Calculated properties

low-density amorphous InGaZnO4 (4.75 g/cm³) containing one interstitial O2 molecule (at a void-edge site hosting molecular O2 (S = 1) at q = 0, neither O coordinated to a metal) was studied in DFT-r2SCAN (remark: a learned potential made the glass; not checked against measurements, and a related check on crystals missed; one site in one model; in a larger cell the conduction band may take its electrons), where its E_CBM - E(0/2−) equals 0.13 eV and its E_CBM - E(−/2−) equals -0.03 eV.